Computed values

crystal, symmetry, system, theory, remark, ⁹¹Zr hyperfine interaction tensor eigenvalue closest to zero [MHz], ⁹¹Zr principal hyperfine coupling constant of intermediate magnitude [MHz], ⁹¹Zr principal hyperfine coupling constant of largest magnitude [MHz]
monoclinic ZrO2, P21/c, "S on O's site, charge +1, spin 1/2, on the O site with 3 Zr at a mean 2.09 Å, about C1 symmetry, nucleus: Zr with 6 O at 2.06 to 2.27 Å and 1 S at 2.45 Å, 2.45 Å from the atom with the most spin", hybrid DFT (HSE06), this charge is never the stable one; the isotropic part is numerically unsure by about 3 MHz; the isotropic part lacks core polarization, -2.25, -2.81, -12.0
HfZrO₄ (HZO), Pc, "Sc on the Hf site, polar orthorhombic phase, Hf and Zr in alternate (001) planes, charge 0, spin 1/2, about C1 symmetry, nucleus: Zr with 7 O at 2.02 to 2.27 Å, 2.27 Å from the atom with the most spin", hybrid DFT (HSE06), "a lower, rearranged state exists; the isotropic part is numerically unsure by about 3 MHz; the isotropic part lacks core polarization", 7.99, 8.12, 8.84
ZrSiO4, I41/amd, "N on O's site next to P on Si's site, charge +1, spin 1/2, about Cs symmetry, nucleus: Zr with 7 O at 2.09 to 2.30 Å and 1 N at 2.26 Å, 2.26 Å from the atom with the most spin", hybrid DFT (HSE06), the isotropic part is numerically unsure by about 3 MHz; the isotropic part lacks core polarization, 10.6, 11.5, 13.9
cubic yttria, Ia3̄, "complex of Ca on the Y site and Zr on the Y site, charge -1, spin 1/2, on the Y site with 6 O at a mean 2.28 Å and the Y site with 6 O at a mean 2.28 Å, about C1 symmetry, nucleus: Zr with 6 O at 2.14 to 2.29 Å, part of the defect and with the most spin", hybrid DFT (HSE06), hardly checked against measurements for such a metal; the isotropic part is numerically unsure by about 3 MHz; the isotropic part lacks core polarization, -3.36, -12.3, -36.7
w-aluminum nitride, -, "complex of B on the Al site and Zr on the Al site, charge 0, spin 1/2, about C1 symmetry, nucleus: Zr with 5 N at 2.08 to 2.77 Å, part of the defect and with the most spin", hybrid DFT (HSE06), "hardly checked against measurements for such a metal; much of the isotropic part may be the PAW potential's error; the isotropic part is numerically unsure by about 3 MHz; the orbital term is left out, and may be large; the isotropic part lacks core polarization", 22.0, 54.3, 76.1